wurtzite GaN (0001) slab model (space group P63mc, 2 cation layers, no substrate), 2×2 cell, with 1 × (N³⁻ added on the positive face and N³⁻ taken off on the negative face) per 35 Å² cell, faces named by its polarization as cut by r2SCAN+rVV10 (remark: not checked against measurements; the film left that phase as it relaxed, and what it became depends on the search; the phase may yet survive in DFT) → cation Bader charge averaged over cation layer 1 (layer 1 at the positive polar face) 1.63 e, cation Bader charge averaged over cation layer 2 (layer 1 at the positive polar face) 1.31 e
freestanding Hf$_{0.5}$Zr$_{0.5}$O$_2$ membrane with (100) faces and 4 cation layers, derived from the polar oIII polymorph (Pca2_1), polar axis c, Hf and Zr in alternate planes, with 2 × (O replaced by 2 F) on each face per 26 Å² cell by r2SCAN+rVV10 (remark: not checked against measurements) → cation Bader charge averaged over cation layer 1 (layer 1 at the positive polar face) 2.76 e, cation Bader charge averaged over cation layer 2 (layer 1 at the positive polar face) 2.67 e, cation Bader charge averaged over cation layer 3 (layer 1 at the positive polar face) 2.67 e, cation Bader charge averaged over cation layer 4 (layer 1 at the positive polar face) 2.76 e
freestanding HfO$_2$ membrane with (101) faces and 12 cation layers, derived from the polar oIII polymorph (Pca2_1), polar axis c, 1×2 cell, with 1 × (O²⁻ added on the positive face and O²⁻ taken off on the negative face) per 73 Å² cell by r2SCAN+rVV10 (remark: not checked against measurements) → cation Bader charge averaged over cation layer 1 (layer 1 at the positive polar face) 2.56 e, cation Bader charge averaged over cation layer 2 (layer 1 at the positive polar face) 2.64 e, cation Bader charge averaged over cation layer 3 (layer 1 at the positive polar face) 2.65 e, cation Bader charge averaged over cation layer 4 (layer 1 at the positive polar face) 2.66 e, cation Bader charge averaged over cation layer 5 (layer 1 at the positive polar face) 2.66 e, cation Bader charge averaged over cation layer 6 (layer 1 at the positive polar face) 2.66 e
unsupported 5-cation-layer ZrO$_2$ (111) slab cleaved from the monoclinic P21/c phase, at -3% biaxial strain, bare by r2SCAN+rVV10 (remark: not checked against measurements) → average cation Bader charge in cation layer 1 from the surface (averaged over both surfaces) 2.63 e, average cation Bader charge in cation layer 2 from the surface (averaged over both surfaces) 2.67 e, average cation Bader charge in cation layer 3 from the surface (averaged over both surfaces) 2.67 e
freestanding 4-cation-layer (100) slab cleaved from bulk C2/m β-Ga$_2$O$_3$, indexed on a 12.2 × 3.0 × 5.8 Å cell, bare by r2SCAN+rVV10 (remark: not checked against measurements) → average cation Bader charge in cation layer 1 from the surface (averaged over both surfaces) 1.92 e, average cation Bader charge in cation layer 2 from the surface (averaged over both surfaces) 1.96 e